DFT results

elementary step *Ir(CH$_{3}$C(O)CHC(CH$_{2}$)O)(acac) → *Ir(acac) + *CH$_{3}$C(O)CHC(CH$_{2}$)O over Ir(100), acac: acetylacetonate
functional: rev-vdW-DF2
remark: the barrier may be far too high, as the path may not begin at the reactant's lowest pose
Ir–O distance in the transition state, breaking bond: 2.97 Å
magnitude of the imaginary frequency at the transition state in the rigid-slab approximation: 87 cm^-1
net atomic Bader charges summed over the adsorbate in the transition state: -0.39 e
ZPE correction to the forward barrier: 0.01 eV